First-principles data

Compound  Case  Functional  Remark  Result
amorphous SiO2 with 4.1 OH per nm²  reaction [C4H10O2Si]H* + MoCl5 → [C4H10O2Si]MoCl4* + HCl at a full inhibitor layer of butyltrihydroxysilane (bound by Si(nBu)(OH)3 + H* → SiC4H11O2* + H2O; 2.8 per nm²), 1.45 nm² cell, gas at 10 Pa  transition-state theory on HSE06-D3(BJ)//r2SCAN+rVV10  not checked against measurements; an unconfirmed saddle; one patch of a glass that a learned potential made; the separated products may be too high; the slab has a lower form; with estimated vibrations  log10 of the net turnover frequency in s⁻¹ at 250 °C, neglecting competing reactions 0.5; log10 of the net turnover frequency in s⁻¹ at 400 °C, neglecting competing reactions 0.3; log10 of the net turnover frequency in s⁻¹ at 550 °C, neglecting competing reactions 0.2
bare Ru(0001)  C atom (bonded to 3 C, and to Ru of the surface) of intact adsorbed benzaldehyde, coverage 0.99 per nm²  r2SCAN on r2SCAN+rVV10 geometries  -  Bader atomic charge q(C) in the electronic ground state -0.10 e; final-state partial charge on C from Bader analysis, including the charge of the core hole -1.18 e; Bader electrons gained by the adsorbate upon core-hole creation (overestimates the charge transfer) 0.86
initially adsorbate-free p(2×2) asymmetric-dimer Si(100) slab with Cl added at an areal density of 10.2 nm⁻²  one impact of a neutral 25 eV Ar atom, incident along the normal, aimed at a point 0.1 Å from the middle of the widest gap between the top atoms, on a line that passes 0.29 Å from Cl 1.1 Å below the top and 0.60 Å from Si 3.0 Å below the top, slab at 0 K  r2SCAN molecular dynamics  not checked against measurements; one trajectory, not a mean  kinetic energy of the reflected argon atom 0.60 eV; fraction of incident energy retained by the reflected Ar 2.4 %; exit angle of the scattered Ar from the surface normal 40 degrees; change in flight direction of the Ar projectile on reflection 140 degrees
isolated slab with 6 metal-atom layers built from bulk ferroelectric Pca21 HfO2 in the (001) orientation  polar axis c, 1×2 cell, with 1 × (OH⁻ added on the positive face and H⁺ added on the negative face) per 52 Å² cell  HSE06 on r2SCAN+rVV10 geometries  this method missed its lab check; sensitive to the arrangement of H; the k-mesh can miss a band edge  IP (bulk VBM, P⁺ surface) 8.97 eV; ionization energy from the bulk VBM at the negative polar surface 8.17 eV
pseudomorphic Mo on TiN(111), θ_O = 1 ML on the sites of the next N plane  -  rev-vdW-DF2  the same calculation in r2SCAN+rVV10 missed its lab check on wetting; an idealized termination  wetting energy per atom for monolayer 1 (relative to unstrained bulk metal, negative if wetting is favorable) 2.16 eV; layer 2 addition energy per atom, relative to the equilibrium bulk metal -0.20 eV; layer 3 addition energy per atom, relative to the equilibrium bulk metal 0.68 eV; surface energy change Δγ at 1 ML, with the film metal referenced to its bulk 4.47 J/m2; cohesive energy per atom of the first monolayer on the substrate, including film–substrate bonding, vs. free atoms (positive = bound) 4.60 eV
gas-phase reaction ZnCl(NiPr2) → ZnCl(NHiPr) + propene  -  ωB97M(2)//PBE0-D3(BJ)  not checked against measurements  one-step enthalpy of the transition state relative to the reactants at 298 K 269.5 kJ mol⁻¹
Ir(CH2CHCH)(CO)3(ads) → Ir(CO)3(ads) + CH2CHCH(ads) on mixed-terminated (Al/Ir) IrAl(110)  -  rev-vdW-DF2  this method puts whole depositions too far uphill  energy change of the surface reaction, each species adsorbed on its own -0.29 eV
free-standing (100) slab of antipolar orthorhombic (Pbca) Hf0.5Zr0.5O2 with 6 cation layers  indexed on a 10.0 × 5.2 × 5.1 Å cell, Hf and Zr in alternate planes, at +3% biaxial strain, bare  r2SCAN+rVV10  this method missed its lab check  surface relaxation of the metal-layer spacing d_1,2 compared with the bulk crystal (first layer outermost, mean of both surfaces) -2.3 %; surface relaxation of the metal-layer spacing d_2,3 compared with the bulk crystal (first layer outermost, mean of both surfaces) 0.1 %; surface relaxation of the metal-layer spacing d_3,4 compared with the bulk crystal (first layer outermost, mean of both surfaces) -0.3 %